DFT results

Within harmonic transition-state theory on RPBE//rev-vdW-DF2, MoO2Cl2* → MoO2Cl* + Cl* on Mo(110) already carrying 3.6 × 10¹⁴ CH3/cm² (A = 1.12 nm²) (remark: may be too fast, as any rise to the separated fragments isn't counted) is found to have a log10 k_fwd (s⁻¹) at 200 °C of 5.8, a log10 k_fwd (s⁻¹) at 300 °C of 7.0 and a log10 k_fwd (s⁻¹) at 400 °C of 7.8.

Within harmonic transition-state theory on optB88-vdW//rev-vdW-DF2, (CH3)3CNH2* → CH3C(CH2)(CH3)NH2* + H* on Ru(0001) already carrying 2.9 × 10¹⁴ PF3/cm² (A = 1.02 nm²) (remark: the same calculation in rev-vdW-DF2 missed its lab check on clean surfaces' barriers; may be too fast, as any rise to the separated fragments isn't counted) is found to have a log10 k_fwd (s⁻¹) at 200 °C of 4.5, a log10 k_fwd (s⁻¹) at 300 °C of 5.8 and a log10 k_fwd (s⁻¹) at 400 °C of 6.8.

Within harmonic transition-state theory on RPBE//rev-vdW-DF2, the Rh(CH2CHCH2)(CO)2* fragmentation step giving Rh(CO)2* + CH2CHCH2* on an Rh(100) slab (remark: it probably has a faster way to split) is found to have a log10 k_fwd (s⁻¹) at 200 °C of 12.6, a log10 k_fwd (s⁻¹) at 300 °C of 12.8, a log10 k_fwd (s⁻¹) at 400 °C of 13.0, a log10 of the reverse rate constant in s⁻¹ at 300 °C, per site at unit coverages of 7.8 and a reactive sticking coefficient at 300 °C (log10) of 0.0.

the reaction Ir(acac)* + H* → Ir* + Hacac* on Ir(211) (Hacac: acetylacetone (enol), acac: acetylacetonate) was studied in harmonic transition-state theory on optB88-vdW//rev-vdW-DF2 (remark: the same calculation in rev-vdW-DF2 missed its lab check on barriers; the saddle is only one stage's, and another may be higher; DFT didn't follow the whole path), where its log₁₀(k1/s⁻¹), forward step, per site with θ = 1 for each adsorbed reactant, T = 200 °C equals -0.8, its log₁₀(k1/s⁻¹), forward step, per site with θ = 1 for each adsorbed reactant, T = 300 °C equals 1.6, its log₁₀(k1/s⁻¹), forward step, per site with θ = 1 for each adsorbed reactant, T = 400 °C equals 3.4 and its log10 of the reverse rate constant in s⁻¹ at 300 °C, per site at unit coverages equals 6.7.

Within harmonic transition-state theory on optB88-vdW//rev-vdW-DF2, the reaction CH3NH* → CH3* + NH* on Al-terminated Ni2Al3(10-11) (remark: the same calculation in rev-vdW-DF2 missed its lab check on barriers) is found to have a log10 k_fwd (s⁻¹) at 200 °C of -7.8, a log10 k_fwd (s⁻¹) at 300 °C of -4.0, a log10 k_fwd (s⁻¹) at 400 °C of -1.3 and a log10 of the reverse rate constant in s⁻¹ at 300 °C, per site at unit coverages of -13.1.

Within harmonic transition-state theory on rev-vdW-DF2, the elementary step SiCl3N(C(CH3)(NCH3))(CH3)* → Cl* + SiCl2N(C(CH3)(NCH3))(CH3)* on Ni/Si-terminated NiSi(010), axis setting b < a < c (remark: this method missed its lab check on barriers; a lower, chelated state may have been missed; the saddle is mainly another motion than the bond's breaking) is found to have a log10 k_fwd (s⁻¹) at 200 °C of 6.3, a log10 k_fwd (s⁻¹) at 300 °C of 7.4 and a log10 k_fwd (s⁻¹) at 400 °C of 8.2.

Within harmonic transition-state theory on optB88-vdW//rev-vdW-DF2, the reaction HI* → H* + I* on Al-terminated θ-CuAl2(001) precovered with 6.8 I per nm² (A = 1.46 nm²) (remark: the same calculation in rev-vdW-DF2 missed its lab check on clean surfaces' barriers; the surface itself rearranges; the barrier may be too low, as DFT didn't follow the whole path) is found to have a log10 k_fwd (s⁻¹) at 200 °C of 4.3, a log10 k_fwd (s⁻¹) at 300 °C of 5.7, a log10 k_fwd (s⁻¹) at 400 °C of 6.7, a log10 of the reverse rate constant in s⁻¹ at 300 °C, per site at unit coverages of 4.5 and a base-10 logarithm of the reaction probability per incident gas molecule at 300 °C, if not blocked by the layer of -6.3.

the reaction CH2C(CH2)NH* → CH2C(CH2)N* + H* on Al/Cu-terminated η2-CuAl(001) (axes b < c < a) was studied in harmonic transition-state theory on optB88-vdW//rev-vdW-DF2 (remark: the same calculation in rev-vdW-DF2 missed its lab check on barriers), where its log10 k_fwd (s⁻¹) at 200 °C equals -2.6, its log10 k_fwd (s⁻¹) at 300 °C equals 0.3, its log10 k_fwd (s⁻¹) at 400 °C equals 2.2 and its log10 of the reverse rate constant in s⁻¹ at 300 °C, per site at unit coverages equals 1.5.

Within harmonic transition-state theory on rev-vdW-DF2, the reaction Co(iPr-amd)2* → Co(iPr-amd)* + iPr-amd* on Co/Si-terminated CoSi(100) precovered with 20.5 Co per nm² (1.56 nm² cell, iPr-amd: N,N'-diisopropylacetamidinate) (remark: this method missed its lab check on clean surfaces' barriers; only an estimate, as no saddle converged; may be too fast, as any rise to the separated fragments isn't counted) is found to have a log10 k_fwd (s⁻¹) at 200 °C of 2.8, a log10 k_fwd (s⁻¹) at 300 °C of 4.5, a log10 k_fwd (s⁻¹) at 400 °C of 5.7 and a reactive sticking coefficient at 300 °C (log10) of 0.0.

Within harmonic transition-state theory on optB88-vdW//rev-vdW-DF2, the fragmentation of surface-bound RuH2(PF3)4 into RuH2(PF3)3 and PF3 adsorbates on Al-terminated RuAl(100) after preadsorption of 13.6 × 10¹⁴ H atoms/cm² (A = 1.61 nm²) (remark: the same calculation in rev-vdW-DF2 missed its lab check on clean surfaces' barriers; an adsorbed state may be short-lived; it may split as it lands; only an estimate, as no saddle converged; may be too fast, as any rise to the separated fragments isn't counted) is found to have a log10 k_fwd (s⁻¹) at 200 °C of 9.2, a log10 k_fwd (s⁻¹) at 300 °C of 10.1 and a log10 k_fwd (s⁻¹) at 400 °C of 10.8.

the reaction AlH3(N(CH3)3)* → AlH3* + N(CH3)3* on Al/Co-terminated CoAl(110) precovered with 17.6 Co per nm² (A = 0.91 nm²) was studied in harmonic transition-state theory on rev-vdW-DF2 (remark: this method missed its lab check on clean surfaces' barriers; an adsorbed state may be short-lived; it may split as it lands; the barrier may be far too high, as the path may not begin at the reactant's lowest pose; the path may rise further; only an estimate, as no saddle converged; may be too fast, as any rise to the separated fragments isn't counted; further bonds break past the saddle), where its log10 k_fwd (s⁻¹) at 200 °C equals -21.9, its log10 k_fwd (s⁻¹) at 300 °C equals -15.9 and its log10 k_fwd (s⁻¹) at 400 °C equals -11.7.

splitting of chemisorbed Al(CH2CHCH2)Cl2 into adsorbed Al(CH2CHCH2)Cl and a chlorine adatom on Al-terminated NiAl(100) was studied in harmonic transition-state theory on RPBE//rev-vdW-DF2, where its log10 k_fwd (s⁻¹) at 200 °C equals 11.9, its log10 k_fwd (s⁻¹) at 300 °C equals 12.0, its log10 k_fwd (s⁻¹) at 400 °C equals 12.1, its log10 of the reverse rate constant in s⁻¹ at 300 °C, per site at unit coverages equals 8.7 and its reactive sticking coefficient at 300 °C (log10) equals 0.0.